First-principles data

Within HSE, YPb₂ in Cmcm (-1.5% equibiaxial strain in (100)) is found to have a mean density of states in a window of roughly ±0.2 eV centred on EF of 0.449 states/eV per atom.
Co₂NiAl₃ in C2/m (-4.5% equibiaxial strain in (001), other strain components zero) was studied in BEEF-vdW, where its mean density of states in a window of roughly ±0.2 eV centred on EF equals 0.399 states/eV per atom, its strain-induced change in total energy equals 64.55 meV atom⁻¹ and its average in-plane stress (tensile positive) equals -20.81 GPa.